ωB97M-V/C-PCM//B3LYP-D4 run on aqueous cleavage of the Si-O bond of Si(CH3)3-OSi(OH)3 (a cluster model of a silylated oxide or low-k film) by two HF, 3 further explicit waters, etchant at 1 mol/L, its parts already together, direct path with no adduct (remark: this method missed its lab check) finished: Gibbs energy of the reactant complex relative to the separated reactants (25 °C) = 27.3 kJ/mol
r2SCAN-D4/SMD//B3LYP-D4 run on Si-H bond oxidation of SiH3-H by H2O2/HCl in water, 3 further explicit waters, etchant at 1 mol/L, its parts already together, one-step oxidation (remark: this method missed its lab check) finished: Gibbs energy of the reactant complex relative to the separated reactants (25 °C) = 27.8 kJ/mol, Gibbs energy of the transition state relative to the separated reactants (Si-O forms, H-O forms, Si-H breaks, O-O breaks and H transfer, 25 °C) = 108.2 kJ/mol, Gibbs energy of the product complex relative to the separated reactants (25 °C) = -410.2 kJ/mol
r2SCAN-D4/SMD//B3LYP-D4 run on cleavage of the Zr–O bond by aqueous OH⁻ in the Zr(OH)3-OZr(OH)3 cluster model of ZrO2, 3 further explicit waters, etchant at 1 mol/L, hydrolysis (remark: this method missed its lab check; includes the metal's uptake of water; the metal may hold too few waters; forms with a further bridge, which can be much lower, were left out) finished: Gibbs energy of the reactant complex relative to the separated reactants (25 °C) = -108.4 kJ/mol, Gibbs energy of the transition state relative to the separated reactants (Zr-O breaks, 25 °C) = -66.1 kJ/mol
ωB97M-V/C-PCM//B3LYP-D4 run on the aqueous cleavage of the Si-O bond of SiF3-OAl(OH)2(H2O) (a cluster model of a silicate of Al) by HF, 3 further explicit waters, etchant at 1 mol/L, associative path (remark: this method missed its lab check; includes the metal's uptake of water; the metal may hold too few waters; forms with a further bridge, which can be much lower, were left out) finished: Gibbs energy of the reactant complex relative to the separated reactants (25 °C) = -22.0 kJ/mol, Gibbs energy of the first transition state relative to the separated reactants (Si-F forms, 25 °C) = -4.8 kJ/mol, Gibbs energy of the first intermediate relative to the separated reactants (adduct, 25 °C) = -30.1 kJ/mol, Gibbs energy of the second transition state relative to the separated reactants (H transfer, 25 °C) = -3.7 kJ/mol, Gibbs energy of the second intermediate relative to the separated reactants (adduct, 25 °C) = -10.8 kJ/mol, Gibbs energy of the third transition state relative to the separated reactants (Si-O forms, 25 °C) = 10.6 kJ/mol
r2SCAN-D4/SMD//B3LYP-D4 run on attack of two HF on the Si–N bond of Si(OSiH3)3–NHSiH3 (SiON cluster model) in water, 3 further explicit waters, etchant at 1 mol/L, its parts already together, associative path (remark: this method missed its lab check) finished: Gibbs energy of the reactant complex relative to the separated reactants (25 °C) = 28.2 kJ/mol, Gibbs energy of the first transition state relative to the separated reactants (Si-F forms, 25 °C) = 48.0 kJ/mol, Gibbs energy of the intermediate relative to the separated reactants (adduct, 25 °C) = 2.6 kJ/mol, Gibbs energy of the second transition state relative to the separated reactants (Si-N breaks, 25 °C) = 19.8 kJ/mol, Gibbs energy of the product complex relative to the separated reactants (25 °C) = -44.4 kJ/mol
LC-ωPBE-D3(BJ)/SMD//B3LYP-D4 run on the aqueous oxidation of the Si-Ge bond of Si(GeH3)3-GeH3 (a cluster model of SiGe) by peracetic acid with HF, 3 further explicit waters, etchant at 1 mol/L, its parts already together, one-step oxidation (remark: this method missed its lab check) finished: Gibbs energy of the reactant complex relative to the separated reactants (25 °C) = 17.3 kJ/mol, Gibbs energy of the transition state relative to the separated reactants (Si-O forms, Ge-O forms, Si-Ge breaks, O-O breaks and 3 H transfers, 25 °C) = 143.0 kJ/mol, Gibbs energy of the product complex relative to the separated reactants (25 °C) = -385.8 kJ/mol
r2SCAN-D4/SMD//B3LYP-D4 run on the aqueous cleavage of the Si-Si bond of SiH2(OH)-SiH3 (a cluster model of silicon) by acid hydrolysis with H3O⁺, 3 further explicit waters, etchant at 1 mol/L, direct path with no adduct (remark: this method missed its lab check; probably too high, as the hydronium must stay beside the bond) finished: Gibbs energy of the reactant complex relative to the separated reactants (25 °C) = 26.9 kJ/mol, Gibbs energy of the transition state relative to the separated reactants (Si-O forms, Si-Si breaks and 3 H transfers, 25 °C) = 148.8 kJ/mol, Gibbs energy of the product complex relative to the separated reactants (25 °C) = -64.0 kJ/mol
LC-ωPBE-D3(BJ)/SMD//B3LYP-D4 run on B-O bond-breaking reaction in wet etching of borosilicate glass (modeled as a B(OH)F-OSi(OH)3 cluster) by aqueous H3PO4, 3 further explicit waters, etchant at 1 mol/L, associative path (remark: this method missed its lab check) finished: Gibbs energy of the reactant complex relative to the separated reactants (25 °C) = 12.8 kJ/mol, Gibbs energy of the second intermediate relative to the separated reactants (adduct, 25 °C) = 20.2 kJ/mol